Calculated properties

- monoclinic Cs2O9S2V (Cc): r²SCAN+U+rVV10 bulk modulus K 41 GPa
- orthorhombic CoNbO6Sn (Pnc2): r²SCAN+U+rVV10 magnetic moment 0.0 Bohr magnetons per atom
- (10-17) rhombohedral Ba3Ir2KNbO12 surface (R3m): r2SCAN (remark: may be polar) surface energy γ 0.9 J/m²
- monoclinic CdMgO3Zn (Pm): r2SCAN crystal density 6.08 g/cc, formation energy with respect to competing phases 127 meV per atom, cohesive energy of the solid 3.96 eV per atom
- MnFeO3 (P-1), element: Fe: PBEsol+U+V mean U_LR 6.11 eV, mean linear-response V (metal–ligand) 1.04 eV, d-state share of the valence band edge calculated with PBEsol+U+V 24 %
- (0001) trigonal GaSn2V9 surface (P-3c1): r2SCAN work function Φ 4.0 eV
- (100) monoclinic Bi5Cd2In2Li5 surface (C2/m): r²SCAN+rVV10 surface energy γ 0.3 J/m²
- hexagonal O2SeZn3 (P61): r²SCAN+rVV10 formation energy -1.3 eV per atom